Calculated properties

| Crystal | Symmetry | Functional | Remark | Enthalpy of formation [eV/atom] |
|---|---|---|---|---|
| rhombohedral Pt2W3Cr3 | R32, rhombohedral | optB86b-vdW | doubtful: it includes the strain energy of another functional's geometry | -0.01 |
| orthorhombic ordered Sc4AsSe0.5S2.5 | Immm, orthorhombic | DFT-r2SCAN | - | -1.96 |